Simulation summary

compound & case & theory & remark & binding energy E$_b$ of the silicon 2p3/2 level with respect to the vacuum level of the surface without adsorbates (calibrated to one measured line) [eV] & Si 2p3/2 binding energy shift relative to the substrate peak [eV] \\
\hline
dried a-SiO$_2$ slab with a free OH coverage of 1.4 nm⁻² and strained Si exposed at the surface & surface Si atom (bonded to 3 O, and to O of the adsorbate; 1.3 Å below the adsorbate-free surface's top heavy atom) beside reacted AlMe2(OiPr) (inserted into a surface Si-O bond), at a coverage of 0.69/nm² & HSE06 ΔSCF on r2SCAN+rVV10 geometries & its lab check passed, but had no case like this; one small patch, and a learned potential made the glass; the surface is metastable, as it has a lower form; other products may be lower & 109.47 & 0.61 \\
Si(100)-(2×1) with every dimer capped by one OH and one H, the OH groups aligned on one side of the row & surface Si atom (bonded to O and 2 Si, and to O of the adsorbate; 1.4 Å below the adsorbate-free surface's top heavy atom) beside reacted hexafluoroacetylacetone (enol) (inserted into a surface Si-Si bond), at a coverage of 0.85/nm² & PBEsol ΔSCF on r2SCAN+rVV10 geometries & its lab check passed, but had no case like this; other products may be lower & 105.44 & 1.73 \\